crystal & symmetry & system & method & remark & result \\
\hline
SnPb4SeTe4 & C2/m & - & r2SCAN+rVV10 & doubtful: it includes the strain energy of another functional's geometry & ΔHf -0.49 eV per atom \\
AgCuGa2Se4 & I-42m & - & PET-OMAD-S (machine-learned potential) & - & lowest zone-center optical phonon frequency (negative if imaginary) 48.32 1/cm; directionally averaged lattice thermal conductivity κL at 300 K 1.940 W m⁻¹ K⁻¹; κ_lat ⊥ c at 300 K 2.051 W m⁻¹ K⁻¹; lattice thermal conductivity parallel to c (300 K) 1.716 W m⁻¹ K⁻¹; orientation-averaged phonon thermal conductivity at 300 K for isotopically pure material 1.951 W m⁻¹ K⁻¹ \\
MgHg2Te3 & Imm2 & at 4 GPa & PET-OMat-S (machine-learned potential) & without LO-TO splitting & highest phonon wavenumber at q = 0 (without LO–TO splitting) 279 1/cm \\
TaNbCo2Si2 & P-4m2 & - & DFT-r2SCAN & - & electron effective mass m* 0.25 m0 \\
ZrZnGa & C2/m & - & r2SCAN+D3(BJ)-ATM & - & D(E) averaged from about 0.2 eV below to about 0.2 eV above EF 0.310 states/eV per atom \\
Mg2Pd2Al & C2/m & - & DFT-r2SCAN & - & volume per atom 17.3 A^3/atom \\
LaCr2SiGeC & P4mm & - & DFT-PBEsol & - & D(E) averaged from about 0.4 eV below to about 0.4 eV above EF 0.728 states/eV per atom; spin polarization around the Fermi energy 4.56 %; highest spin moment of any atom 0.288 μ_B \\
InGa2Al2P5 & I-4m2 & in the InGa2Al2As5 lattice & HSE12s & - & calculated band gap 1.87 eV \\
InBNAs & R3m & - & PET-OMat-S (machine-learned potential) & - & volume per atom 15.2 A^3/atom \\
HgGa4P4Te & R3m & biaxial ε∥ = -1.2%, (0001) plane & PET-OMat-S (machine-learned potential) & - & lowest zone-center optical phonon frequency (negative if imaginary) 10.54 1/cm \\
delafossite YCuO2 & R-3m & - & r2SCAN+D3(BJ)-ATM & - & static εr 10.2 \\
Pd2AgZn & Fm-3m & - & DFT-r2SCAN & - & ΔHf -0.33 eV per atom \\
Sm3CoSn & Pm-3m & in the La3CoSn lattice & DFT-PBEsol & doubtful & D(E) averaged from about 0.2 eV below to about 0.2 eV above EF 6.441 states/eV per atom; spin polarization around the Fermi energy 95.69 %; highest spin moment of any atom 5.502 μ_B \\
Au2NiGa & P4/mmm & - & DFT-r2SCAN & - & Debye characteristic temperature from elastic data 203.8 K \\
BaLaAgS3 & Cmcm & -3% uniaxial strain along [001] & DFT-HSE06 & - & calculated direct band gap 2.926 eV; E(ε) − E(0) 5.714 meV per atom; tension-positive uniaxial stress -2.353 GPa \\
Nb2Fe3Co & R-3m & - & MACE-MPA-0 (machine-learned potential) & - & bulk elastic modulus 170 GPa \\
CdRhNiSn & F-43m & - & DFT-r2SCAN & - & lowest zone-center optical phonon frequency (negative if imaginary) 111.5 1/cm \\
Ti4Cu & I4/m & - & MACE-MPA-0 (machine-learned potential) & - & lowest zone-center optical phonon frequency (negative if imaginary) 88.93 1/cm \\
ZrAl2 & P6/mmm & - & DFT (LDA) & - & volume per atom 17.3 A^3/atom \\
TaRu3In2 & P4/mmm & - & DFT-PBEsol & - & D(E) averaged from about 0.2 eV below to about 0.2 eV above EF 0.436 states/eV per atom \\
Mn2CoSn & F-43m & biaxial ε∥ = -1%, (111) plane & DFT-HSE06 & - & D(E) averaged from about 0.2 eV below to about 0.2 eV above EF 0.253 states/eV per atom; E(ε) − E(0) 2.127 meV per atom; mean in-plane normal stress in the tension-positive convention -2.496 GPa \\
NaSbTe2 & P4mm & - & TASK & doubtful: the gap is so narrow that the bands may be inverted & electron effective mass m* 0.06 m0 \\
CaPbCdO2Cl2 & Cm & - & DFT-PBEsol & - & ε∞ (isotropic average) 4.354; mean long-wavelength refractive index 2.087 \\
In5PSb4 & R3m & - & optB86b-vdW & - & D(E) averaged from about 0.2 eV below to about 0.2 eV above EF 0.050 states/eV per atom \\
CsIrO2 & R-3m & - & mBJ & - & electron effective mass m* 0.78 m0 \\
LiNi2IO6 & R3 & - & DFT-PBEsol & - & magnetic moment per atom 0.00 μB/atom \\
Sc4In3GaO12 & P-1 & - & DFT-r2SCAN & - & volume per atom 11.5 A^3/atom \\
Ga2Al2N3As & P3m1 & - & DFT-r2SCAN & - & a-axis length 3.318 Å; unit-cell edge length c 11.11 Å; volumetric mass density 4.864 g/cc; mean NN distance 1.994 Å; shortest Al–neighbor distance in the first coordination shell 1.906 Å; maximum distance from Al to its first-shell neighbors 1.976 Å \\
La2NiPd & P4/mmm & - & rSCAN & doubtful: it includes the strain energy of another functional's geometry & ΔHf -0.48 eV per atom \\
Tl2SnPbTe3 & Cm & - & PET-MAD-S 1.6 (machine-learned potential) & - & volume per atom 36.6 A^3/atom \\
Ga4N2AsSb & Pmm2 & - & DFT-HSE06 & - & volume per atom 18.5 A^3/atom \\
RbYIn2Cl6 & R3 & - & DFT-PBEsol & - & lowest zone-center optical phonon frequency (negative if imaginary) 42.31 1/cm; ε∞ (isotropic average) 3.351; mean long-wavelength refractive index 1.831; refractive index difference ne − no -0.037 \\